SrCu2S2 [I41/amd] by r²SCAN (remark: with most of the surface rearranged) => share of the equilibrium shape on {001} 8 %
BaTe$_{4}$O$_{9}$ [C2/c] by HSE => computed band gap 4.39 eV
bcc Fe [Im-3m], (110) surface, slab: large by r²SCAN => adsorption energy of H by r2SCAN -0.78 eV, adsorption energy of N by r2SCAN -1.27 eV, adsorption energy of H less that of N by r2SCAN 0.489 eV
ThIr [Cmcm] by r²SCAN => shear modulus 21 GPa, Young's modulus 61 GPa
Ta$_{2}$Nb$_{3}$O$_{12}$ [Pbcn] by r²SCAN => bulk modulus 70 GPa
Sc$_{3}$In$_{2}$Se$_{6}$ [C2/m], neutral vacancy on the In sublattice, μ_In at the In-rich limit by r2SCAN+rVV10 => defect formation energy 0.50 eV
NaLuTi$_{2}$O$_{6}$ [Pmc2$_{1}$], ion: H, by: interstitial, directions: 1 by r2SCAN (on a learned potential's structures, which DFT didn't relax again where its forces were small, with any size correction from that potential's own relaxations) => migration barrier for interstitial H along the easiest path 0.508 eV
NbFeAl [Amm2], (100) slab by r²SCAN (remark: on the Nb side of (100), next to Nb) => barrier to splitting adsorbed NH3 in r2SCAN 0.90 eV, transition-state energy for splitting NH3 in r2SCAN -0.094 eV
ordered Sc$_{0.5}$Ga$_{0.5}$N [Pna2$_{1}$] by r²SCAN => volume 12.8 Å³/atom
SrRh$_{4}$Sb$_{12}$ [Im$\bar{3}$] by r²SCAN => volume 24.4 Å³/atom
Zr5Al3N [P63/mcm], (21-32) surface by r²SCAN => surface energy 1.92 J/m2
MgNbBr$_{6}$ [P$\bar{3}$1c] by HSE => computed least direct gap 1.32 eV
cubic BaMoO$_{3}$ by r²SCAN => density 7.01 g/cm³, energy above competing phases -26 meV/atom, cohesive energy 5.87 eV/atom, states at Fermi level 0.31 per eV per atom; vs observed: density 7.079 g/cm³ (perovskite type, X-ray cell volume)
ZrSnO4 [Cmmm], interstitial Al by r2SCAN, against HSE06's band edges => defect's deepest level, from the nearer band edge 0.17 eV
Zr$_{6}$In$_{2}$N [Fm$\bar{3}$m], interstitial He by r²SCAN (remark: in a cell of 18 atoms) => binding energy of one added He atom -2.53 eV, volume that one added He atom takes up 7.5 Å³
Hf$_{15}$TaC$_{8}$N$_{8}$ [P1] by r²SCAN => energy of formation -1.52 eV/atom